We ran DFT (PBE) on a 2D sheet of ordered SnS₁.₈Se₀.₂ (remark: doubtful) and found that its E_vac − E_CBM is 5.18 eV.
We ran HSE06@PBE on In5GaP6 (space group P3m1) and found that its computed band gap is 1.22 eV.